Simulation summary

* Si, complex of a substitutional boron atom and a substitutional platinum atom: HSE transition level above valence band (+1/0) 0.28 eV, transition level below conduction band (+1/0) 0.86 eV, transition level above valence band (0/-1) 0.72 eV, transition level below conduction band (0/-1) 0.42 eV
* Te₀.₁₄₈Zr₀.₈₅₂Se₂ (P-3m1), substitutionally disordered alloy: r²SCAN+rVV10 mean nearest neighbour distances (Zr–Se) 2.70 Å, mean nearest neighbour distances (Te–Se) 2.77 Å
* PtP₂O₆ (Pmna), oxygen vacancy, 8i site, fractional coordinates 0.11, 0.26, 0.83, growth regime where this defect forms most readily: r²SCAN with HSE06 band edges (remark: further charges may be stable) formation energy with Fermi level at valence band top (charge 0) 0.93 eV, formation energy with Fermi level at valence band top (charge -1) 4.07 eV, formation energy with Fermi level at valence band top (charge -2) 7.93 eV
* GdFe₄B (10-11) (P6/mmm), a half layer of Gd termination above Fe: r²SCAN tensile surface stress averaged over directions 0.8 N/m
* AlAs, complex of oxygen incorporated on the arsenic sublattice and a hydrogen interstitial: HSE binding energy (positive if they attract) (O_As(+1) + H_i(+1) → O_As–H_i(+2)) 0.19 eV, binding energy (positive if they attract) (O_As(+1) + H_i(-1) → O_As–H_i(0)) 1.84 eV
* NiPd₅ (100) (P4/mmm), a half layer of Pd termination above NiPd₂: r²SCAN moment within spheres of topmost atoms (Pd) 0.35 μB, moment within spheres of topmost atoms (Ni) 1.17 μB
* LaPdAs₂ (001) (Cmcm), LaPdAs₂ termination above LaPdAs₂: r²SCAN tensile surface stress averaged over directions 0.4 N/m
* InGaZnO₄ (P2/m), complex of nitrogen incorporated on the oxygen sublattice and a gallium vacancy, chemically ordered alloy: PBE0 (remark: the host may rearrange around N_O–v_Ga(+1); the host may rearrange around N_O–v_Ga(0)) transition level above valence band (+1/0) 2.73 eV